{"formula": "Pd2Cu9Zn5Sb2", "sg": "P4mm", "case": "(001) surface, slab: large", "xc": "RPBE", "RPBE adsorption energy of S [eV]": 0.12}
{"formula": "(001) Pd2Cu9Au2Zn3Sb2 surface", "sg": "#99", "xc": "RPBE", "RPBE adsorption energy of S [eV]": 0.35}
{"formula": "(0001) TiTa6V12WS38 surface", "sg": "#143", "xc": "RPBE", "remark": "relaxed again into space group P-3", "RPBE adsorption energy of S [eV]": -1.92}
{"formula": "NiAs-type CuSn", "sg": "P63/mmc", "case": "(11-22) surface", "xc": "RPBE", "RPBE adsorption energy of S [eV]": -0.61}
{"formula": "Ni18SiSb17", "sg": "#8", "xc": "RPBE", "RPBE adsorption energy of S [eV]": -1.23}
{"formula": "Ag18AuHg3In6", "sg": "P63/m", "case": "(0001) surface", "xc": "RPBE", "remark": "relaxed again to a volume 8% larger than its try's", "RPBE adsorption energy of S [eV]": -0.44}